Computed values

Within an optimally tuned hybrid (PBE-based), rhombohedral bismuth sodium titanate (NaBiTi2O6) (R3) is found to have an optimally tuned αSR of 20.6 % and a spread of the Wannier function used for tuning of 1.08 Å².